the gas-phase reaction SnF4 + H2O → SnF3(OH) + HF
functional: ωB97M(2)//PBE0-D3(BJ)
remark: not checked against measurements; the saddle lies below the separated products; the reactants first form a complex; the barrier from the reactants' complex may be much higher
activation enthalpy at 298 K (one step, from separated reactants): -1.4 kJ/mol